Simulation summary

Q: What does DFT-r2SCAN give for an In atom (neighbours O at 2.15, 2.17, 2.18, 2.18, 2.22 and 2.22 Å; nearest metal In at 3.14 Å; 2.91 Å from the defect) at interstitial H (charge +1; as a hydroxyl; nearest metals In at 2.5 Å, In at 2.6 Å, In at 2.8 Å, In at 2.9 Å and In at 2.9 Å) in amorphous multicomponent oxide with In, Ga and Zn cations in a mole ratio of 10:1:1 (remark: such values missed their lab check, which had only other elements; a learned potential made the glass; the structure isn't a minimum in HSE06; includes a lasting rearrangement of the glass; the sign means little, as η is near 1)?
A: The C_Q(¹¹⁵In) is 81 MHz and the asymmetry parameter of the nuclear quadrupole interaction is 0.95.

Task: estimate the HSE06 on r2SCAN geometries result for an In atom (bonded to 5 O; to 6 O without the defect; 2.42 Å from the defect) at an O vacancy (charge +2; the missing O was bonded to 1 In, 1 Ga and 2 Zn; nearest metals Zn at 2.2 Å, Zn at 2.4 Å, In at 2.4 Å, Ga at 3.0 Å and In at 3.6 Å) in amorphous InGaZnO4 (remark: such values missed their lab check, which had only other elements; a learned potential made the glass; includes a lasting rearrangement of the glass).
Answer: C_Q(¹¹⁵In) -241 MHz

Q: What does DFT-r2SCAN give for an In atom (bonded to 6 O at 2.12 to 2.34 Å) in amorphous In2O3 (defect-free, quenched sample 3) (remark: such values missed their lab check, which had only other elements; a learned potential made the glass)?
A: The C_Q(¹¹⁵In) is 188 MHz and the asymmetry parameter of the nuclear quadrupole interaction is 0.58.

Task: estimate the DFT-r2SCAN result for an In atom (neighbours O at 2.09, 2.09, 2.10, 2.13 and 2.15 Å; nearest metal Ga at 3.20 Å; 2.33 Å from the defect) at an O vacancy (charge +2; the missing O was bonded to 3 In and 1 Ga; nearest metals Ga at 2.0 Å, In at 2.3 Å, In at 2.5 Å, In at 2.7 Å and In at 3.3 Å) in amorphous InGaO_x (In/Ga = 1/1) (remark: such values missed their lab check, which had only other elements; a learned potential made the glass).
Answer: C_Q(¹¹⁵In) 301 MHz and asymmetry parameter of the nuclear quadrupole interaction 0.52

Q: What does LAK on r2SCAN geometries give for an In atom (bonded to 6 O; 3.69 Å from the defect) at an O vacancy holding one H (charge +1; as H on metal; the missing O was bonded to 3 In; nearest metals In at 2.0 Å, In at 2.1 Å, In at 2.2 Å, In at 3.2 Å and Ga at 3.6 Å) in amorphous multicomponent oxide with In, Ga and Zn cations in a mole ratio of 3:1:1 (remark: such values missed their lab check, which had only other elements; a learned potential made the glass)?
A: The C_Q(¹¹⁵In) is -286 MHz.

Q: What does DFT-r2SCAN give for an In atom (bonded to 6 O; 3.72 Å from the defect) at an O vacancy holding one H (charge -1; as H on metal; the missing O was bonded to 2 In, 1 Ga and 1 Zn; nearest metals Zn at 1.8 Å, In at 1.8 Å, Zn at 2.5 Å, In at 2.7 Å and In at 3.5 Å) in amorphous multicomponent oxide with In, Ga and Zn cations in a mole ratio of 4:1:1 (remark: such values missed their lab check, which had only other elements; a learned potential made the glass; it may ionize in a larger cell; metals trap two of the electrons, and in HSE06 such forms are almost never as stable as charge +1)?
A: The C_Q(¹¹⁵In) is 159 MHz and the asymmetry parameter of the nuclear quadrupole interaction is 0.77.

Q: What does DFT-r2SCAN give for an In atom (bonded to 5 O and 1 H; to 6 O without the defect; 2.01 Å from the defect) at interstitial H (charge -1; as H on metal; nearest metals In at 2.0 Å, In at 2.0 Å, In at 2.3 Å, Zn at 3.0 Å and Zn at 3.0 Å) in amorphous multicomponent oxide with In, Ga and Zn cations in a mole ratio of 4:2:3 (remark: such values missed their lab check, which had only other elements; a learned potential made the glass; usually not the lowest form at this charge; includes a lasting rearrangement of the glass; the sign means little, as η is near 1)?
A: The C_Q(¹¹⁵In) is 221 MHz and the asymmetry parameter of the nuclear quadrupole interaction is 0.98.